Simulation summary

Compound	Symmetry	Functional	Result
Ba3(CO3)Cl4	Pnma	derived from AMSET without the carriers' screening of phonons (r2SCAN's bands fitted to HSE06's, with spin-orbit coupling), and from the phonons' Boltzmann equation (r2SCAN)	figure of merit zT at 900 K and optimal hole doping, with κl scaled from its 300 K value 0.053
Fe₂Sr₂O₅	Ima2	r2SCAN+U+rVV10, for one domain at 0 K	unsigned longitudinal piezoelectric modulus d in the c direction 3.8 pC/N